compound & space group & system & functional & remark & result \\
\hline
monoclinic As$_2$Te$_3$ & - & Se dopant on a Te site, Wyckoff letter i, multiplicity 4, bonded to 3 As, mean bond length 2.80 Å & DD-RSH-CAM & this charge state isn't settled & nearest-neighbor Se-As distance (charge state 0) 2.51 Å; Se dopant offset from the lattice site at q = 0 0.27 Å \\
wurtzite-type ZnS with calcium substituted on 33.3% of the cation sites & - & zero stress, single Zn$_{32}$Ca$_{16}$S$_{48}$ SQS, monodomain state & DFT-LDA & not checked against measurements & substrate-clamped piezoelectric response d33,f along c 13.47 pm/V \\
Ga-Zn-O in the amorphous phase (Ga:Zn at. ratio 5:1) & - & O atom (neighbours Ga at 1.84 Å (which has 4 O), Ga at 2.01 Å (4 O), Zn at 2.05 Å (5 O), Ga at 2.23 Å (5 O); 2.58 Å from the defect) at an O vacancy (charge +2; the missing O was bonded to 3 Ga; nearest metals Ga at 2.1 Å, Ga at 2.6 Å, Ga at 2.7 Å, Ga at 2.9 Å and Ga at 3.8 Å) & r2SCAN with a full core hole & such values missed their lab check; a learned potential made the glass; includes a lasting rearrangement of the glass & shift in the O K-edge absorption threshold with respect to the same atom without the defect -0.53 eV; centre-of-gravity shift of the O K-edge absorption spectrum with respect to the same atom in the defect-free cell -0.39 eV \\
diamond cubic Si & Fd-3m & Bi on Si's site next to interstitial N, net spin 0 μB at charge +2 and 1 μB at charge +1 & HISS & - & mass-weighted lattice relaxation ΔQ between the +2 and +1 charge states 1.72 amu^½ Å; maximum atomic displacement between charge states +2 and +1 0.21 Å \\
In-Ga-Zn oxide (amorphous, 3:2:1 metal atomic ratio) & - & O atom (of a hydroxyl; neighbours Ga at 1.93 Å (which has 5 O), In at 2.23 Å (6 O); H at 0.987 Å; 0.99 Å from the defect) at interstitial H (charge +1; as a hydroxyl; nearest metals Ga at 2.4 Å, In at 2.6 Å, Ga at 2.7 Å, Ga at 3.1 Å and Ga at 3.2 Å), 1 eV broadening applied, energy calibrant: measured ZnO peak & LAK with a full core hole on r2SCAN geometries & such values missed their lab check; a learned potential made the glass; includes a lasting rearrangement of the glass & onset energy of the oxygen K-edge NEXAFS spectrum at the 0.25 Mb level 533.59 eV; center of mass of the O K-edge XAS spectrum between 528 and 548 eV 539.28 eV; O K-edge NEXAFS peak position (1st of 3) 536.3 eV; energy position of oxygen K-edge XANES peak 2 of 3 538.6 eV; O K-edge absorption peak energy (3rd of 3 peaks) 544.5 eV \\
gas-phase abstraction NbH3Cp2 + O → NbH2Cp2 + OH & - & - & ωB97X-D3(BJ) & - & length of the reacting Nb–H bond in the first reactant 1.74 Å; Mayer bond order (MBO) of the reactive Nb–H bond in the first reactant 0.85; Hirshfeld charge q_Nb in reactant 1 0.41 e \\
TiO$_2$ (anatase, (101) surface, no adsorbates) & - & ordered monolayer of the phosphonic acid C6H6F9O3P (R-PO(OH)2 → RPO3H* + H*, R = 1H,1H,2H,2H-perfluorohexyl, H* on a surface anion), areal density 2.07 nm⁻², 2-molecule supercell & rev-vdW-DF2 & this kind of calculation missed its lab check & monolayer thickness (top atom of the uncoated surface to top atom of the molecules, excluding H) 6.5 Å \\
amorphous Ga$_2$O$_3$ & - & Ga atom (bonded to 4 O; 3.71 Å from the defect) at an O vacancy holding one H (charge -1; as H on metal; the missing O was bonded to 3 Ga; nearest metals Ga at 1.7 Å, Ga at 1.9 Å, Ga at 2.1 Å, Ga at 3.1 Å and Ga at 3.3 Å) & r²SCAN & not checked against measurements; a learned potential made the glass; metals trap two of the electrons; includes a lasting rearrangement of the glass; without the cell's charged background, about 0.2 eV higher per unit of positive charge; with the core hole its sign may differ & initial-state gallium 1s core-electron binding energy minus its mean value in the film without defects 0.35 eV; Ga 1s binding energy shift in the initial-state approximation, relative to the same atom without the defect 0.13 eV \\
4H-SiC & - & Sc-Cl pair (Sc$_{Si}$–Cl$_{C}$), 4H polytype, charge -1, spin 1/2, on the hexagonal site of C and the quasi-cubic site of Si, about C1 symmetry, nucleus: Cl with 2 Si at 2.14 to 2.38 Å and 1 Sc at 2.33 Å, part of the defect, 2.38 Å from the atom with the most spin & HSE & - & ³⁵Cl nuclear quadrupole coupling constant e²qQ/h -19.9 MHz; asymmetry parameter η 0.46; Voronoi spin population of the atom 0.025 electrons; s contribution to the site's PAW-sphere spin magnetisation 0.005 electrons; net p-electron spin within the atom's projector augmented-wave sphere 0.006 electrons; N$_d$↑ − N$_d$↓ in the atom's PAW sphere 0.005 electrons \\
polar o-Hf$_{0.75}$Zr$_{0.25}$O$_2$ with 6.25% of the cations replaced by Si & - & zero stress, single Hf$_{23}$Zr$_7$Si$_2$O$_{64}$ SQS, single domain, axis 1 ∥ long axis, axis 3 ∥ P (fluorite reference) & r2SCAN+rVV10 & not checked against measurements & elastic modulus C11 299 GPa; elastic modulus C22 392 GPa; elastic modulus C33 379 GPa; elastic modulus C23 138 GPa; elastic modulus C13 82 GPa; elastic modulus C12 127 GPa \\
the fourth transition state in the aqueous cleavage of the Si-N bond of Si(NH2)2(OH)-NHSiH3 (a cluster model of silicon nitride) by water & - & 1 further explicit water, in pure water, associative path; at this point: Si-N breaks & ωB97M-V/SMD//B3LYP-D4 & - & Wiberg bond index of the Si–N bond to the leaving group 0.20; IAO net charge q(Si) of the central atom 1.77 e; net atomic charge of the leaving N from IAO population analysis -0.97 e \\
Al$_3$Ru$_2$ & I4/mmm & free-standing (110) slab, 0.65 nm thick,, 3-layer slab at 300 K, current in the [1$\bar{1}$$\bar{1}$] direction & PBEsol + non-self-consistent spin-orbit coupling on rescaled r2SCAN geometries & not checked against measurements & ballistic electrical conductance per unit transverse length 4.50 G₀/nm; ballistic conductance normalised to cross-sectional area 0.535 ×10¹⁵ S/m²; ratio of ballistic conductance per cross-sectional area to that of the bulk 1.68; conductivity ratio σ/σ$_{bulk}$ assuming equal, constant relaxation times 1.44 \\
the reaction Ti(C6H6)2* → Ti(C6H6)* + C6H6* on Si-terminated C54-TiSi2(111) precovered with 3.9 N(CH3)2 per nm² & - & 1.82 nm² cell & rev-vdW-DF2 & this method missed its lab check on clean surfaces' barriers; the barrier may be too high, as the path starts above the reactants' lowest state; the layer rearranges into a higher form than its reference, and a lower one may exist; the search may have missed a lower arrangement of the layer; DFT didn't follow the whole path & forward activation barrier from the adsorbed reactant 2.12 eV; saddle-point energy with respect to the gaseous reactant 1.60 eV \\
reaction CoCp(CO)2* → CoCp(CO)* + CO* on Co/Si-terminated CoSi(100) precovered with 5.1 CH3 per nm² & - & cell cross-section 1.56 nm^2 & harmonic transition-state theory on optB88-vdW//rev-vdW-DF2 & the same calculation in rev-vdW-DF2 missed its lab check on clean surfaces' barriers; may be too fast, as any rise to the separated fragments isn't counted & log10 of the rate constant of the forward reaction in s⁻¹ at 200 °C 2.4; log10 of the rate constant of the forward reaction in s⁻¹ at 300 °C 4.3; log10 of the rate constant of the forward reaction in s⁻¹ at 400 °C 5.7; log10(s$_r$) at 300 °C, with s$_r$ the reactive sticking coefficient without blocking by the layer 0.0 \\
surface reaction Al(CH$_3$)$_2$_ads → Al(CH$_3$)_ads + CH$_3$_ads over Rh(100) & - & - & rev-vdW-DF2 & this method missed its lab check; the saddle is mainly another motion than the bond's breaking & forward activation barrier from the adsorbed reactant 0.06 eV \\
shorted capacitor of wurtzite Al0.67Sc0.33N (0001) on Mo(110) and under Ru(0001) & - & 8 cation planes thick, ordered alloy with zigzag chains of the rarer cation, bcc Mo and hcp Ru strained to fit the film, abrupt single-domain model, polarized away from the top interface & RPBE on r2SCAN+rVV10 geometries & the same calculation in HSE06 missed its lab check & Schottky barrier for electrons Φ$_{Bn}$ (P away from the contact) 1.37 eV; E$_C$ − E$_F$ at the interface that the polarisation points towards 1.20 eV; hole injection barrier at the electrode from which the polarization points away 1.54 eV; Φ$_p$ (P pointing toward the interface) 1.71 eV \\
hexagonal La$_2$O$_3$ & P$\bar{3}$m1 & Zn dopant on a La site, charge 0, spin 1/2, about Cs symmetry, nucleus: La with 7 O at 2.31 to 2.70 Å, 2.7 Å from the atom with the most spin & r2SCAN on HSE06 geometries & a lower, rearranged state exists & Voronoi spin population of the atom 0.010 electrons \\
gaseous SbMe2(OSiMe3) & - & name: dimethyl(trimethylsiloxo)antimony & binary-encounter-Bethe (BEB) theory on G0W0 levels//ωB97X-D3(BJ) & not checked against measurements & electron-impact ionization rate constant (Maxwellian EEDF, T$_e$ = 2 eV) 7.3e-16 m³/s; electron-impact ionization rate constant (Maxwellian EEDF, T$_e$ = 3 eV) 5.7e-15 m³/s; electron-impact ionization rate constant (Maxwellian EEDF, T$_e$ = 5 eV) 3.7e-14 m³/s; electron-impact ionization rate constant (Maxwellian EEDF, T$_e$ = 10 eV) 1.9e-13 m³/s \\
monoclinic ZrO2 & P21/c & Ca on Zr's site next to Cl on O's site, charge 0, spin 1/2, on the O site with 3 Zr at a mean 2.09 Å, about C1 symmetry, nucleus: Zr with 7 O at 2.05 to 2.25 Å, 4.5 Å from the atom with the most spin & r2SCAN on HSE06 geometries & this charge is never the stable one; the isotropic part is numerically unsure by about 3 MHz; the isotropic part lacks core polarization; in a test radical the isotropic part was over 25% off the all-electron value & ⁹¹Zr isotropic hyperfine coupling constant -6.63 MHz \\
uncovered (0001) face of ruthenium & - & band of the Ru-W stretch of W bonded to four F and three Ru (mixed with the Ru-F stretch of F bonded to Ru and W; one mode per cell) at the reacting site after the step WF5* → WF4* + F* (earlier: WF6 dissociates at its bond to F), supercell cross-section 1.0 nm² & r2SCAN+rVV10 & such values missed their lab check in r2SCAN+rVV10; the product may have lower forms & ν̃_harm 301 cm^-1 \\
In-Zn-O in the amorphous phase (In:Zn at. ratio 2:1) & - & O atom (bonded to 3 In and 1 Zn; 3.71 Å from the defect) at an O vacancy (charge 0; the missing O was bonded to 3 In and 1 Zn; nearest metals In at 1.7 Å, In at 2.2 Å, Zn at 2.3 Å, In at 2.7 Å and Zn at 3.4 Å) & r²SCAN & such values missed their lab check; a learned potential made the glass; it may ionize in a larger cell & ¹⁷O C_Q -2.24 MHz; electric field gradient asymmetry parameter 0.71 \\
HfS2 (P-3m1) with Re on 2.08% of the Hf sites (3.1×10²⁰ cm⁻³) & - & bulk layered crystal, periodic array of neutral dopants, at the undoped r2SCAN+rVV10 lattice, no spin-orbit coupling & LAK on r2SCAN+rVV10 geometries & not checked against measurements & spin magnetic moment per dopant atom 3 μB; spin magnetic moment at the Re site 2.32 μB; magnetization on the sites adjacent to Re 0.17 μB \\
corundum (Al$_2$O$_3$) & - & C-C pair (C$_{Al}$–C$_{Al}$), charge +3, spin 1/2, about C1 symmetry, nucleus: Al with 5 O at 1.82 to 1.99 Å, 1.99 Å from the atom with the most spin & r2SCAN on HSE06 geometries & - & ²⁷Al quadrupolar coupling constant 7.65 MHz; Voronoi spin population of the atom -0.006 electrons \\
Nb$_2$N & P$\bar{3}$1m & vanadium interstitial migration & r²SCAN & - & QTAIM (Bader) net atomic charge of V at the saddle point 0.07 e; magnetic moment of V at the transition state 0 μB; V$_{rel}$ (saddle point) 15.3 Å^3; shortest V-N interatomic distance at the saddle point 2.16 Å; shortest V-Nb interatomic distance at the saddle point 2.19 Å \\
a-Sc$_2$O$_3$ & - & one Ar atom, single-cell bottleneck, center-to-nearest-atom distance 2.05 Å in the pristine glass, closest approach 2.46 Å between Ar and O & r2SCAN+rVV10 & a learned potential made the glass; bonds of the glass change; the gas only turns or shifts at the saddle; a lower path may be missing & hopping distance for the barrier crossing 0.2 Å; largest net host-atom displacement for the hop across the barrier 2.5 Å; hopping barrier for that one jump from its shallower minimum, using coarser settings 0.60 eV; E$_{TS}$ − E(deeper site) for that single hop at coarser settings 1.38 eV \\
β-Si$_3$N$_4$(0001), surface coverage 6.0 NH$_2$ nm⁻² and 6.0 NH nm⁻² & - & reaction N-H* + Co(iPr-amd)2 → N-Co(iPr-amd)* + HiPr-amd (first ligand exchange; iPr-amd = N,N'-diisopropylacetamidinato), periodic surface cell, 1.50 nm² & r2SCAN+rVV10 & - & d(H–N) at the TS (bond formed) 1.28 Å; d(Co–N) at the TS (bond formed) 2.15 Å; TS bond length of the N–H bond that is cleaved 1.32 Å; TS bond length of the shorter of the two Co–N bonds that are cleaved 2.03 Å; R(Co-N) in the transition-state geometry, longer of the two bonds broken 3.00 Å; minimum possible magnitude of the imaginary frequency at the saddle point 1082 cm^-1 \\
reaction AlH(hfac)* → AlH* + hfac* on Al/Cu-terminated θ-CuAl2(101) & - & hfac: hexafluoroacetylacetonate & r2SCAN+rVV10//rev-vdW-DF2 & the same calculation in rev-vdW-DF2 missed its lab check; the saddle has no imaginary mode on a rigid slab & forward activation barrier from the adsorbed reactant 1.43 eV \\
low-density amorphous structure of InGaZnO$_4$ at 5.53 grams per cubic centimetre & - & O atom (neighbours In at 2.05 Å (which has 5 O), In at 2.05 Å (4 O), In at 2.19 Å (6 O); 3.08 Å from the defect) at an O vacancy with one H 2.4 Å away (charge 0; as H on metal; the missing O was bonded to 2 In and 1 Zn; the metals nearest to the vacant site are In at 1.9 Å, In at 2.3 Å, Zn at 2.4 Å, In at 3.2 Å and Zn at 3.3 Å) & LAK on r2SCAN geometries & not checked against measurements; a learned potential made the glass; this form is never the stable one in HSE06 & isotropic hyperfine interaction constant of the ¹⁷O nucleus -38.1 MHz; ¹⁷O hyperfine coupling A$_{xx}$ (smallest-magnitude principal value) -22.7 MHz; ¹⁷O hyperfine coupling A$_{yy}$ (intermediate-magnitude principal value) -23.7 MHz; principal ¹⁷O hyperfine coupling constant of largest magnitude -67.9 MHz \\
reaction [Sn(C$_2$H$_6$O$_7$P$_2$)(OH)(H$_2$O)]⁻(aq) ⇌ [Sn(C$_2$H$_4$O$_7$P$_2$)(H$_2$O)$_2$]²⁻(aq) + H⁺(aq) & - & ligand, in any protonation state: 1-hydroxyethane-1,1-diphosphonate & ωB97M-V/SMD//B3LYP-D4 with 12 explicit outer waters & this method missed its lab check; the method's mean absolute error on like measurements is 1.6 log units & acidity constant pK_a at 25 °C -1.2; Δ$_r$G⦵(25 °C) -6.6 kJ mol⁻¹ \\
In-Zn-O in the amorphous phase (In:Zn at. ratio 1:5) & - & O atom (bonded to 2 In and 2 Zn; 3.18 Å from the defect) at an O vacancy (charge +2; the missing O was bonded to 1 In and 3 Zn; nearest metals Zn at 2.4 Å, Zn at 2.5 Å, Zn at 2.7 Å, Zn at 3.1 Å and In at 3.1 Å) & r²SCAN & such values missed their lab check; a learned potential made the glass; includes a lasting rearrangement of the glass & ¹⁷O C_Q 2.21 MHz; electric field gradient asymmetry parameter 0.14 \\
In-Ga-O in the amorphous phase (In:Ga at. ratio 3:1) & - & O atom (bonded to 3 In at 2.10 to 2.16 Å), defect-free, melt-quenched sample 6 & r²SCAN & such values missed their lab check; a learned potential made the glass & ¹⁷O C_Q 3.95 MHz; electric field gradient asymmetry parameter 0.19 \\
Al(CH$_3$)$_2$Cl* dissociation to Al(CH$_3$)Cl* and CH$_3$* on the Al-terminated Al$_3$Ti(110) surface at a precoverage of 6.4 I nm⁻² & - & cell cross-section 1.4 nm^2 & rev-vdW-DF2 & the layer has a lower arrangement that the search missed; the barrier may be too high, as the path starts above the reactants' lowest state; the surface itself rearranges; counts from the reactant's rearranged layer; the top may be too high, as its layer is in a higher form than the reactant's; DFT didn't follow the whole path & TS Al···C distance (bond cleavage) 2.00 Å; ν$_{imag}$ of the transition state (magnitude, slab frozen) 5 cm^-1; net Bader charge of the adsorbate at the transition state -0.54 e; ΔZPE‡ (forward) 0.01 eV \\